Simulation summary

Within rev-vdW-DF2//r2SCAN+rVV10, the etch step *WF2 + *F → WF3(g) (the W is an adatom, and takes F from the terrace) on W(110) with 0.9×10¹⁴ cm⁻² F adsorbed on the terrace (1.13 nm² cell) (remark: not checked against measurements; a higher saddle may lie on the way) is found to have a ΔE‡ of 0.72 eV and a reverse barrier from the adsorbed products of 0.67 eV. Within LAK ΔSCF on r2SCAN geometries, a Ga atom (neighbours O at 1.82, 1.82 and 1.91 Å; H at 1.58 Å; nearest metal Zn at 2.96 Å; 1.58 Å from the defect) at an O vacancy holding one H (charge +1; as H on metal; the missing O was bonded to 1 In, 2 Ga and 1 Zn; nearest metals Ga at 1.9 Å, Ga at 2.2 Å, In at 2.3 Å, Zn at 2.5 Å and Ga at 3.0 Å) in amorphous InGaZnO4 of low density (4.75 g/cm³) (remark: not checked against measurements; a learned potential made the glass; without the cell's charged background, about 0.2 eV higher per unit of positive charge) is found to have a ΔBE(Ga 2p) relative to the Ga mean in the defect-free film of 0.18 eV. polar orthorhombic ZrO₂ (space group Pca2_1) with 3.12% of the cations replaced by La and 3.12% by Ta (stress-free, one quasi-random Zr30LaTaO64 cell) was studied in GGA-PBEsol (remark: not checked against measurements), where its Hill-averaged bulk modulus equals 201 GPa and its polycrystalline shear modulus in the Hill approximation equals 100 GPa. rutile TiO₂ with 2 Ti replaced by Al and 1 oxygen vacancy in a supercell of 8 formula units (lowest arrangement found, (110) film clamped to the lattice of RuO2, space group Cm, the ideal rutile cell's axes a ≤ b) was studied in r2SCAN+rVV10 (remark: not checked against measurements), where its lattice constant a equals 4.462 angstrom, its b equals 4.462 angstrom, its cell length c equals 3.106 angstrom, its V per formula unit equals 30.91 Å3 and its maximum lattice angle deviation from 90° equals 1.6 degrees. Within HSE06 on r2SCAN geometries, a Zn atom (bonded to 4 O; 3.05 Å from the defect) at interstitial H (charge -1; as H on metal; nearest metals Zn at 1.7 Å, Zn at 1.9 Å, Zn at 2.3 Å, Zn at 2.8 Å and Zn at 3.0 Å) in amorphous GaZnO_x (Ga/Zn = 1/1) (remark: such values missed their lab check; a learned potential made the glass; usually not the lowest form at this charge; includes a lasting rearrangement of the glass) is found to have an electric quadrupole interaction constant C_Q(⁶⁷Zn) of -33.4 MHz. the gas-phase electron-impact dissociative ionization e + SbHF₂ → SbHF⁺ + F + 2e was studied in PBE0-D3(BJ)//ωB97X-D3(BJ) (remark: not checked against measurements), where its minimum energy thermochemically required for the reaction at 0 K equals 13.24 eV. iridium (Fm-3m) (in tension along [110], other stresses relaxed) was studied in r²SCAN, where its effective elastic modulus of the slowest sound wave at tensile strain ε = 5% equals 129.6 GPa and its effective elastic modulus of the slowest sound wave at tensile strain ε = 7.5% equals 65.9 GPa. Pca2₁ HfO₂ with 3.12% Be on cation sites, compensated by vacancies on 1.56% of O sites ((001) film at 0% biaxial strain, one quasi-random Hf31BeO63 cell, single domain, axis 1 the long one and 3 along the polarization as counted from fluorite) was studied in r2SCAN+rVV10, where its e33^clamped-ion equals 0.59 C/m2, its ion-relaxation contribution to e33 equals -2.23 C/m2 and its elastic stiffness coefficient C33, clamped-ion contribution equals 450 GPa. Within r²SCAN, an In atom (bonded to 6 O; 3.95 Å from the defect) at interstitial H (charge -1; as a hydroxyl; nearest metals Ga at 2.3 Å, In at 2.7 Å, In at 2.7 Å, Zn at 3.1 Å and In at 3.2 Å) in amorphous In-Ga-Zn oxide (In:Ga:Zn = 3:1:2) (remark: such values missed their lab check, which had only other elements; a learned potential made the glass; metals trap two of the electrons, and in HSE06 such forms are almost never as stable as charge +1; includes a lasting rearrangement of the glass) is found to have a ¹¹⁵In quadrupolar coupling constant C_Q of -251 MHz and a quadrupolar asymmetry parameter η_Q of 0.41. diffusion of the Si vacancy along the coincidence interface of tetragonal MoSi2(110) with Ru(0001) (matched at 7:19 surface cells, rotated by 4.2°, Ru strained by 1.6% and 1.3%) was studied in RPBE (remark: the same calculation in r2SCAN missed its lab check; an idealized interface), where its barrier height for diffusive migration along [-111] equals 0.94 eV, its in-plane migration barrier perpendicular to [-111] equals 0.94 eV, its excess migration barrier over bulk for the easiest direction equals 0.41 eV and its migration barrier in the easiest direction minus the bulk's, plus the segregation energy equals -0.72 eV. Within r²SCAN, S on N's site next to interstitial N in wurtzite AlN (P63mc) (charge 0, atom: S with 1 N at 1.67 Å and 4 Al at 2.13 to 2.65 Å, part of the defect) is found to have a ground-state Bader charge of S of -0.58 e. Within PBEsol ΔSCF on r2SCAN+rVV10 geometries, a surface Al atom (bonded to F and 4 O, and to N of the adsorbate; 1.7 Å below the adsorbate-free surface's top heavy atom) beside intact adsorbed pyridine on amorphous Al₂O₃ bearing 7.2 fluorine atoms per square nanometer (coverage 0.90 per nm²) (remark: its lab check passed, but had no case like this; one small patch, and a learned potential made the glass; the surface is metastable, as it has a lower form; its calibration, in a metal, may not carry over) is found to have an Al 2p3/2 BE (vs. E_vac of the adsorbate-free surface, one-point calibration to experiment) of 81.21 eV.